{"compound": "CsBa2PaS5", "space_group": "Immm", "method": "r2SCAN with spin–orbit coupling", "spin splitting of the valence band [meV]": 0.00, "coefficient α of the SOC-induced valence-band spin splitting [eV Å]": 0.00, "spin-splitting energy ΔE (CB) [meV]": 0.00, "spin-splitting parameter α of the conduction band [eV Å]": 0.00}
{"compound": "C22H40N14S4", "space_group": "P-1", "method": "r2SCAN with spin–orbit coupling", "spin splitting of the valence band [meV]": 0.00, "coefficient α of the SOC-induced valence-band spin splitting [eV Å]": 0.00, "spin-splitting energy ΔE (CB) [meV]": 0.00, "spin-splitting parameter α of the conduction band [eV Å]": 0.00}
{"compound": "Tl2TiS4", "space_group": "Pbca", "method": "r2SCAN with spin–orbit coupling", "spin splitting of the valence band [meV]": 0.00, "coefficient α of the SOC-induced valence-band spin splitting [eV Å]": 0.00, "spin-splitting energy ΔE (CB) [meV]": 0.00, "spin-splitting parameter α of the conduction band [eV Å]": 0.00}
{"compound": "ZnIn2O4", "space_group": "Pnma", "method": "r2SCAN with spin–orbit coupling", "spin splitting of the valence band [meV]": 0.00, "coefficient α of the SOC-induced valence-band spin splitting [eV Å]": 0.00, "spin-splitting energy ΔE (CB) [meV]": 0.00, "spin-splitting parameter α of the conduction band [eV Å]": 0.00}
{"compound": "Sr3(SeO3)2Cl2", "space_group": "C2", "method": "r2SCAN with spin–orbit coupling", "spin splitting of the valence band [meV]": 0.00, "spin-splitting energy ΔE (CB) [meV]": 4}
{"compound": "Sr2NiF8", "space_group": "C2/m", "method": "r2SCAN with spin–orbit coupling", "spin splitting of the valence band [meV]": 0.00, "coefficient α of the SOC-induced valence-band spin splitting [eV Å]": 0.00, "spin-splitting energy ΔE (CB) [meV]": 0.00, "spin-splitting parameter α of the conduction band [eV Å]": 0.00}
{"compound": "K3AgZr2Se6", "space_group": "C2/m", "method": "r2SCAN with spin–orbit coupling", "spin splitting of the valence band [meV]": 0.00, "coefficient α of the SOC-induced valence-band spin splitting [eV Å]": 0.00, "spin-splitting energy ΔE (CB) [meV]": 0.00, "spin-splitting parameter α of the conduction band [eV Å]": 0.00}
{"compound": "mullite-type Al5O6(BO3)", "method": "r2SCAN with spin–orbit coupling", "spin splitting of the valence band [meV]": 1, "spin-splitting energy ΔE (CB) [meV]": 0.00}
{"compound": "C17H18N2O3", "space_group": "P-1", "method": "r2SCAN with spin–orbit coupling", "spin splitting of the valence band [meV]": 0.00, "coefficient α of the SOC-induced valence-band spin splitting [eV Å]": 0.00, "spin-splitting energy ΔE (CB) [meV]": 0.00, "spin-splitting parameter α of the conduction band [eV Å]": 0.00}
{"compound": "CsBeAs", "space_group": "C2/m", "method": "r2SCAN with spin–orbit coupling", "spin splitting of the valence band [meV]": 0.00, "coefficient α of the SOC-induced valence-band spin splitting [eV Å]": 0.00, "spin-splitting energy ΔE (CB) [meV]": 0.00, "spin-splitting parameter α of the conduction band [eV Å]": 0.00}
{"compound": "Mg(OH)F", "space_group": "Pnma", "method": "r2SCAN with spin–orbit coupling", "spin splitting of the valence band [meV]": 0.00, "coefficient α of the SOC-induced valence-band spin splitting [eV Å]": 0.00, "spin-splitting energy ΔE (CB) [meV]": 0.00, "spin-splitting parameter α of the conduction band [eV Å]": 0.00}
{"compound": "RbTlCaCl4", "space_group": "I4mm", "method": "r2SCAN with spin–orbit coupling", "spin splitting of the valence band [meV]": 18, "spin-splitting energy ΔE (CB) [meV]": 51, "spin-splitting parameter α of the conduction band [eV Å]": 0.36}
{"compound": "Cu3VTeS3", "space_group": "R3m", "method": "r2SCAN with spin–orbit coupling", "spin splitting of the valence band [meV]": 0.00, "spin-splitting energy ΔE (CB) [meV]": 0.00}
{"compound": "Sr3CaHf4O12", "space_group": "Pm", "method": "r2SCAN with spin–orbit coupling", "spin splitting of the valence band [meV]": 0.00, "coefficient α of the SOC-induced valence-band spin splitting [eV Å]": 0.11, "split-off gap in the conduction band [eV]": 0.25, "spin-splitting energy ΔE (CB) [meV]": 0.00, "spin-splitting parameter α of the conduction band [eV Å]": 0.07}
{"compound": "Cs4RbNaSb2", "space_group": "P-6m2", "method": "r2SCAN with spin–orbit coupling", "spin splitting of the valence band [meV]": 140, "spin-splitting energy ΔE (CB) [meV]": 0.00}
{"compound": "AgCuTiS3", "space_group": "P2_1/m", "method": "r2SCAN with spin–orbit coupling", "spin splitting of the valence band [meV]": 0.00, "coefficient α of the SOC-induced valence-band spin splitting [eV Å]": 0.00, "spin-splitting energy ΔE (CB) [meV]": 0.00, "spin-splitting parameter α of the conduction band [eV Å]": 0.00}
{"compound": "SrV2O2F8", "space_group": "C2/m", "method": "r2SCAN with spin–orbit coupling", "spin splitting of the valence band [meV]": 0.00, "coefficient α of the SOC-induced valence-band spin splitting [eV Å]": 0.00, "spin-splitting energy ΔE (CB) [meV]": 0.00, "spin-splitting parameter α of the conduction band [eV Å]": 0.00}
{"compound": "PbSn(AsO4)2", "space_group": "C2/m", "method": "r2SCAN with spin–orbit coupling", "spin splitting of the valence band [meV]": 0.00, "coefficient α of the SOC-induced valence-band spin splitting [eV Å]": 0.00, "spin-splitting energy ΔE (CB) [meV]": 0.00, "spin-splitting parameter α of the conduction band [eV Å]": 0.00}
{"compound": "Cu2AuPSe4", "space_group": "I-42m", "method": "r2SCAN with spin–orbit coupling", "spin splitting of the valence band [meV]": 10, "coefficient α of the SOC-induced valence-band spin splitting [eV Å]": 0.29, "spin-splitting energy ΔE (CB) [meV]": 20, "spin-splitting parameter α of the conduction band [eV Å]": 1.4}
{"compound": "RbPbPS4", "space_group": "P212121", "method": "r2SCAN with spin–orbit coupling", "spin splitting of the valence band [meV]": 10, "spin-splitting energy ΔE (CB) [meV]": 0.00, "spin-splitting parameter α of the conduction band [eV Å]": 0.15}
{"compound": "Li5PSe4F2", "space_group": "Amm2", "method": "r2SCAN with spin–orbit coupling", "spin splitting of the valence band [meV]": 7, "coefficient α of the SOC-induced valence-band spin splitting [eV Å]": 0.14, "spin-splitting energy ΔE (CB) [meV]": 0.00, "spin-splitting parameter α of the conduction band [eV Å]": 0.13}
{"compound": "C26H42Cl4N4O", "space_group": "P1", "method": "r2SCAN with spin–orbit coupling", "spin splitting of the valence band [meV]": 0.00, "spin-splitting energy ΔE (CB) [meV]": 0.00}
{"compound": "elpasolite-type (NH4)2NaInF6", "method": "r2SCAN with spin–orbit coupling", "spin splitting of the valence band [meV]": 0.00, "coefficient α of the SOC-induced valence-band spin splitting [eV Å]": 0.00, "spin-splitting energy ΔE (CB) [meV]": 0.00, "spin-splitting parameter α of the conduction band [eV Å]": 0.00}
{"compound": "Rb2LiBrF6", "space_group": "Pmmn", "method": "r2SCAN with spin–orbit coupling", "spin splitting of the valence band [meV]": 0.00, "coefficient α of the SOC-induced valence-band spin splitting [eV Å]": 0.00, "spin-splitting energy ΔE (CB) [meV]": 0.00, "spin-splitting parameter α of the conduction band [eV Å]": 0.00}